Calculated properties

- gas-phase reaction BiH3 + NH3 → BiH2(NH2) + H2: CCSD(T)//PBE0-D3(BJ) (remark: not checked against measurements) reaction enthalpy at 298 K 43.6 kJ/mol
- the gas-phase reaction Zr(OiPr)4 + NH3 → Zr(NH2)(OiPr)3 + iPrOH: ωB97M-V//PBE0-D3(BJ) (remark: not checked against measurements) reaction enthalpy at 298 K 79.2 kJ/mol, Gibbs energy of reaction at 298 K and 1 bar 69 kJ/mol, Gibbs energy of reaction at 500 K and 1 bar 60 kJ/mol, Gibbs energy of reaction at 700 K and 1 bar 49 kJ/mol
- gas-phase reaction Si(NMe2)(OMe)3 → SiH(OMe)3 + MeN=CH2: CCSD(T)//PBE0-D3(BJ) (remark: not checked against measurements) reaction enthalpy at 298 K 164.5 kJ/mol
- gas-phase reaction (CH3)2NNH2 → CH3NNH2 + CH3: ωB97M-V//PBE0-D3(BJ) (remark: not checked against measurements) reaction enthalpy at 298 K 266.9 kJ/mol
- the gas-phase silylation Pt(CH2CHCH2)2 + SiH4 → Pt(CH2CHCH2)(SiH3) + CH3CHCH2: r2SCAN-D4//ωB97X-D3(BJ) (remark: not checked against measurements) reaction enthalpy at 298 K 55.8 kJ/mol
- gas-phase addition pathway from WO2Cl2 + CH4 to W(CH3O)(OH)Cl2: PBE0-D3(BJ)//ωB97X-D3(BJ) (remark: not checked against measurements; strong spin-orbit coupling is left out) reaction enthalpy at 298 K 190.9 kJ/mol
- gas-phase reaction InH2(nPr) → InH3 + propene: PBE0-D3(BJ) (remark: not checked against measurements) reaction enthalpy at 298 K 100.4 kJ/mol, reaction entropy at 298 K and 1 bar 137 J/(mol K)
- the gas-phase reaction VMe4 + H2O → VMe3(OH) + CH4: PBE0-D3(BJ) (remark: not checked against measurements) reaction enthalpy at 298 K -153.3 kJ/mol, reaction entropy at 298 K and 1 bar 1 J/(mol K)
- gas-phase protolysis Ir(acac)(CO)2 + H2O2 → Ir(OOH)(CO)2 + Hacac, Hacac: acetylacetone (enol), acac: acetylacetonate: r2SCAN-D4//ωB97X-D3(BJ) (remark: the same calculation in ωB97M-V missed its lab check on transition metals' reaction enthalpies) reaction enthalpy at 298 K 92.3 kJ/mol
- the gas-phase reaction CH3C(O)NCH2 → CH2NCO + CH3: optB88-vdW//PBE0-D3(BJ) reaction enthalpy at 298 K 264.3 kJ/mol
- the gas-phase protolysis Ru(EtCp)(dmpd) + HI → Ru(EtCp)I + Hdmpd, Hdmpd: 2,4-dimethyl-1,3-pentadiene, dmpd: 2,4-dimethylpentadienyl: PW6B95-D3(BJ)//ωB97X-D3(BJ) (remark: the same calculation in ωB97M-V missed its lab check on transition metals' reaction enthalpies) reaction enthalpy at 298 K 78.7 kJ/mol
- the gas-phase reaction Al(iPr-amd)(C2H5)2 → Al(C2H5)2 + iPr-amd, iPr-amd: N,N'-diisopropylacetamidinate: rev-vdW-DF2//PBE0-D3(BJ) (remark: not checked against measurements) reaction enthalpy at 298 K 479.5 kJ/mol
- gas-phase reaction Al(CH3CH(CH3)O)(CH3)2 + Si(CH3)(OSiH3)3 → Al(CH3)3 + Si(OSiH3)3(OCH(CH3)2), second reactant: a molecular model of a methyl; surface modeled: a low-k organosilicate: PW6B95-D3(BJ)//ωB97X-D3(BJ) (remark: not checked against measurements) reaction enthalpy at 298 K 34.4 kJ/mol
- the gas-phase reaction TaCl4(OiPr) → TaCl4(OH) + propene: ωB97M(2)//PBE0-D3(BJ) (remark: not checked against measurements) reaction enthalpy at 298 K 98.0 kJ/mol
- gas-phase reaction SiMe2(OMe)2 + HF → SiMe2F(OMe) + MeOH: PBE0-D3(BJ) (remark: not checked against measurements) reaction enthalpy at 298 K -41.2 kJ/mol, reaction entropy at 298 K and 1 bar 28 J/(mol K)
- gas-phase reaction Pt(CH3)3Cp → Pt(CH3)2Cp + CH3: r2SCAN+rVV10//PBE0-D3(BJ) (remark: not checked against measurements) reaction enthalpy at 298 K 203.6 kJ/mol
- gas-phase reaction vtms → Si(CH2)(CH3)2 + C2H4, vtms: vinyltrimethylsilane, SiC5H12: optB88-vdW//PBE0-D3(BJ) (remark: not checked against measurements) reaction enthalpy at 298 K 206.5 kJ/mol
- the gas-phase ligand exchange HfF4 + TiCl4 → HfClF3 + TiCl3F: PW6B95-D3(BJ)//ωB97X-D3(BJ) (remark: not checked against measurements) reaction enthalpy at 298 K -0.3 kJ/mol
- gas-phase reaction ZnMe(StBu) → ZnMe(SH) + Me2C=CH2: ωB97M(2)//PBE0-D3(BJ) (remark: not checked against measurements) reaction enthalpy at 298 K 68.6 kJ/mol
- gas-phase reaction Hf(OMe)4 + H2S → Hf(OMe)3(SH) + MeOH: CCSD(T)//PBE0-D3(BJ) (remark: not checked against measurements) reaction enthalpy at 298 K 38.5 kJ/mol
- gas-phase reaction Hf(CH3O)3Cp + SiH3NHSiH3 → Hf(N(SiH3)2)(CH3O)2Cp + CH3OH, second reactant: a molecular model of an imide bridge; surface modeled: silicon nitride: PW6B95-D3(BJ)//ωB97X-D3(BJ) (remark: not checked against measurements) reaction enthalpy at 298 K 33.4 kJ/mol
- gas-phase reaction B(iPr)Cl2 → BHCl2 + propene: ωB97M-V//PBE0-D3(BJ) (remark: not checked against measurements) reaction enthalpy at 298 K 130.2 kJ/mol, Gibbs energy of reaction at 298 K and 1 bar 82 kJ/mol, Gibbs energy of reaction at 500 K and 1 bar 49 kJ/mol, Gibbs energy of reaction at 700 K and 1 bar 16 kJ/mol
- gas-phase conversion of BBr3 to BBr2Cl via protonolysis by HCl with release of HBr: CCSD(T)//ωB97X-D3(BJ) reaction enthalpy at 298 K -8.2 kJ/mol
- the gas-phase reaction SiI3N(CH3)2 → SiI3NCH3 + CH3: ωB97M(2)//PBE0-D3(BJ) (remark: not checked against measurements; a structure keeps a stray imaginary mode) reaction enthalpy at 298 K 367.2 kJ/mol
- gas-phase abstraction Ir(MeCp)(chd) + H → Ir(cyclo[C(CH2)CHCHCHCH])(chd) + H2, chd: 1,3-cyclohexadiene: ωB97M-V//ωB97X-D3(BJ) (remark: this method missed its lab check on transition metals' reaction enthalpies) reaction enthalpy at 298 K -41.9 kJ/mol, Gibbs energy of reaction at 100 °C and 1 bar -48.5 kJ/mol, Gibbs energy of reaction at 200 °C and 1 bar -50.5 kJ/mol, Gibbs energy of reaction at 300 °C and 1 bar -52.6 kJ/mol, Gibbs energy of reaction at 400 °C and 1 bar -54.8 kJ/mol
- gas-phase oxygen transfer CoCp(CO) + N2O → CoOCp(CO) + N2: PBE0-D3(BJ)//ωB97X-D3(BJ) (remark: the same calculation in ωB97M-V missed its lab check on transition metals' reaction enthalpies; a species has a lower, rearranged form) reaction enthalpy at 298 K -91.3 kJ/mol
- the gas-phase reaction AlH2(dmap) → AlH2(CH3NCH2CH(CH3)O) + CH3, dmap: 1-dimethylamino-2-propoxide: RPBE//PBE0-D3(BJ) (remark: not checked against measurements) reaction enthalpy at 298 K 251.1 kJ/mol
- gas-phase reaction GaH2(hmds) → GaH + SiMe3(NHSiMe3), hmds: bis(trimethylsilyl)amido: PBE0-D3(BJ) (remark: not checked against measurements) reaction enthalpy at 298 K 114.3 kJ/mol, reaction entropy at 298 K and 1 bar 149 J/(mol K)
- gas-phase silylation Ni(CH2CHCH2)Cp + Si2H6 → Ni(SiH3)Cp + SiH3CH2CHCH2: ωB97M-V//ωB97X-D3(BJ) (remark: not checked against measurements) reaction enthalpy at 298 K 59.7 kJ/mol, Gibbs energy of reaction at 100 °C and 1 bar 34.7 kJ/mol, Gibbs energy of reaction at 200 °C and 1 bar 28.8 kJ/mol, Gibbs energy of reaction at 300 °C and 1 bar 23.1 kJ/mol, Gibbs energy of reaction at 400 °C and 1 bar 17.5 kJ/mol
- gas-phase reaction MoO2Br2 + Si(OSiH3)3 → MoOBr2 + Si(O)(OSiH3)3, second reactant: a molecular model of an E′ centre, which is a threefold Si with an unpaired electron; surface modeled: silica: ωB97M-V//ωB97X-D3(BJ) (remark: not checked against measurements; the pair has a much lower bound form, so the molecule may stay on the site instead) reaction enthalpy at 298 K 53.2 kJ/mol, Gibbs energy of reaction at 100 °C and 1 bar 43.5 kJ/mol, Gibbs energy of reaction at 200 °C and 1 bar 41.2 kJ/mol, Gibbs energy of reaction at 300 °C and 1 bar 38.9 kJ/mol, Gibbs energy of reaction at 400 °C and 1 bar 36.7 kJ/mol
- gas-phase reaction Co(Me-amd)2 → CoH(Me-amd) + CH3NC(CH3)NCH2, Me-amd: N,N'-dimethylacetamidinate: PBE0-D3(BJ) (remark: not checked against measurements; a ground state's spin is unsure) reaction enthalpy at 298 K 273.3 kJ/mol, reaction entropy at 298 K and 1 bar 187 J/(mol K)
- gas-phase reaction Al(CH2CHCH2)I2 → AlI + CH2CHCH2I: CCSD(T)//PBE0-D3(BJ) (remark: not checked against measurements) reaction enthalpy at 298 K 247.4 kJ/mol